* W2Ru3Ni (space group Cm, #8), -1.2% biaxial strain in the (100) plane: r2SCAN+SOC electronic density of states near the Fermi level (within about 0.2 eV) 0.981 states/eV per atom
* Hf3V2C4N (space group R3m, #160): AM05 electronic density of states near the Fermi level (within about 0.2 eV) 0.311 states/eV per atom